First-principles data

With r2SCAN, we obtain for Sr2Ta5O9 [P4/mmm] a transport spin polarization (negative if minority spins dominate) of 0.00 %, an ω_p,min over all directions of 1.12 eV, a maximum directional plasma frequency ω_p,max of 3.81 eV, an electron mean free path–resistivity product λρ_0 of 30.7 10⁻¹⁶ Ω m², a resistivity–mean free path product along the most favorable axis of 21.5 10⁻¹⁶ Ω m² and a ρλ along the worst axis of 211.7 10⁻¹⁶ Ω m².
With r2SCAN, we obtain for Zr₃GeN₂ [P6₃/mmc, #194] a transport spin polarization (negative if minority spins dominate) of 0.00 %, an ω_p,min over all directions of 3.91 eV, a maximum directional plasma frequency ω_p,max of 4.22 eV, an electron mean free path–resistivity product λρ_0 of 16.8 10⁻¹⁶ Ω m², a resistivity–mean free path product along the most favorable axis of 15.6 10⁻¹⁶ Ω m² and a ρλ along the worst axis of 19.7 10⁻¹⁶ Ω m².
Calculations on Sn₃TlLi₆ [P2₁/m, #11] with r2SCAN yield a transport spin polarization (negative if minority spins dominate) of 0.00 %, an ω_p,min over all directions of 2.91 eV, a maximum directional plasma frequency ω_p,max of 3.69 eV, an electron mean free path–resistivity product λρ_0 of 28.5 10⁻¹⁶ Ω m², a resistivity–mean free path product along the most favorable axis of 23.7 10⁻¹⁶ Ω m² and a ρλ along the worst axis of 36.6 10⁻¹⁶ Ω m².
With r2SCAN, we obtain for SrNbO3 [Pnma] a transport spin polarization (negative if minority spins dominate) of 0.00 %, an ω_p,min over all directions of 4.68 eV, a maximum directional plasma frequency ω_p,max of 4.76 eV, an electron mean free path–resistivity product λρ_0 of 14.9 10⁻¹⁶ Ω m², a resistivity–mean free path product along the most favorable axis of 14.7 10⁻¹⁶ Ω m² and a ρλ along the worst axis of 15.1 10⁻¹⁶ Ω m².